{"compound": "Cd2V2O7", "space_group": "C2/m", "system": "interstitial H", "method": "the study of a defect in HSE06 (on r²SCAN's structures)", "HSE06 donor level of Hi below the conduction band minimum [eV]": 1.35, "HSE06-calculated depth ΔE of the deepest defect level from the closer of Ec and Ev [eV]": 1.35}